WRu3O8 (Pmmm) was studied in optB86b-vdW, where its density of states within about 0.4 eV of the Fermi level equals 0.752 states/eV per atom. ZrAg (R-3m) was studied in r2SCAN meta-GGA, where its density of states within about 0.4 eV of the Fermi level equals 0.909 states/eV per atom. NbWMo2S8 (Cm) was studied in rev-vdW-DF2 (remark: doubtful), where its density of states within about 0.4 eV of the Fermi level equals 0.235 states/eV per atom. Li21Al2Ga12 (P1) (middle one of the dopant pairs) was studied in DFT (PBE), where its density of states within about 0.4 eV of the Fermi level equals 0.183 states/eV per atom. ZrTa2C3 (C2/m) was studied in DFT (PBE), where its density of states within about 0.4 eV of the Fermi level equals 0.289 states/eV per atom. Cd_Au (2-fold site) in Au2PbP2 (Cmcm) (site fraction 1/12) was studied in DFT (PBEsol), where its density of states within about 0.4 eV of the Fermi level equals 0.313 states/eV per atom. Within r2SCAN meta-GGA, a neutral W vacancy in TiW (Pm-3m) (32-atom cell) is found to have a density of states within about 0.4 eV of the Fermi level of 1.383 states/eV per atom. Within revTPSS, Sn_Ge in WGe2 (I4/mmm) (site fraction 1/18) is found to have a density of states within about 0.4 eV of the Fermi level of 0.260 states/eV per atom. Mo_Ti^0 in TiMoS4 (P-6m2) (periodic cell with 24 atoms) was studied in GFN1-xTB (tight binding) (remark: doubtful: it relaxed to a cell whose proportions differ from the given one's by over 8%), where its density of states within about 0.4 eV of the Fermi level equals 0.464 states/eV per atom. Within DFT (PBEsol), BaPtSb (P-6m2) (remark: doubtful) is found to have a density of states within about 0.4 eV of the Fermi level of 0.571 states/eV per atom. Within DFT (PBEsol), Al substituting for Os in Os (P63/mmc) (1 in 36) (remark: doubtful) is found to have a density of states within about 0.4 eV of the Fermi level of 0.612 states/eV per atom. Within r2SCAN meta-GGA, Sb_Se in Mg4P2Se (P4/mmm) (site fraction 1/4) is found to have a density of states within about 0.4 eV of the Fermi level of 0.447 states/eV per atom. Within DFT (PBEsol), a neutral Ni-on-Fe antisite in MnFeNi6 (Fm-3m) (32-atom cell) is found to have a density of states within about 0.4 eV of the Fermi level of 0.970 states/eV per atom, a spin polarisation near the Fermi level of -32.99 %, a net spin moment of the cell of 37.23 μB and a largest spin moment on one atom of 3.073 μB. W_Ta^0 in WTaS2Se2 (P3m1) (periodic cell with 24 atoms) was studied in r2SCAN+rVV10, where its density of states within about 0.4 eV of the Fermi level equals 0.261 states/eV per atom. Within DFT (PBE), Si_C^0 (next to 1 Si and 3 W) in WSiC2 (P3m1) (periodic cell with 32 atoms) is found to have a density of states within about 0.4 eV of the Fermi level of 0.278 states/eV per atom. Nb2SSe3 (P3m1) was studied in GFN1-xTB (tight binding) (remark: doubtful: it relaxed to a cell whose proportions differ from the given one's by over 8%), where its density of states within about 0.4 eV of the Fermi level equals 1.047 states/eV per atom. Li3Ag (Fm-3m) was studied in DFT (PBE), where its density of states within about 0.4 eV of the Fermi level equals 0.372 states/eV per atom, its shear modulus (Hill average) equals 8.07 GPa, its Young's modulus (Hill average) equals 22.32 GPa, its highest zone-centre vibration of the computed cell equals 381.4 cm⁻¹ and its Poisson's ratio (Hill average) equals 0.383. AuCu3Sn4 (Cmce) was studied in LAK (remark: doubtful), where its density of states within about 0.4 eV of the Fermi level equals 0.287 states/eV per atom. Within DFT (PBEsol), a neutral Sr-on-Ba antisite in BaSrGe2O6 (P4/mmm) (40-atom cell) (remark: doubtful) is found to have a density of states within about 0.4 eV of the Fermi level of 0.030 states/eV per atom. Within r2SCAN+SOC, a neutral Cd vacancy (4-fold site) in CsCd4As3 (R-3m) (32-atom cell) is found to have a density of states within about 0.4 eV of the Fermi level of 0.321 states/eV per atom. Ti_Sn in AgSnSe2 (R-3m) (14.3% Ti doping) was studied in DFT (PBE), where its density of states within about 0.4 eV of the Fermi level equals 0.308 states/eV per atom. K substituting for Ba in BaSrPt2As2 (P-3m1) (1 in 4) was studied in DFT (PBE) (remark: doubtful), where its density of states within about 0.4 eV of the Fermi level equals 0.522 states/eV per atom. As substituting for Ge in WGeSi (I4mm) (1 in 9) was studied in DFT (PBE), where its density of states within about 0.4 eV of the Fermi level equals 0.205 states/eV per atom. Within DFT (PBEsol), V_Pt^0 (site 1 of 2) in PtPd2NiSi4 (Pm) (periodic cell with 32 atoms) is found to have a density of states within about 0.4 eV of the Fermi level of 0.296 states/eV per atom.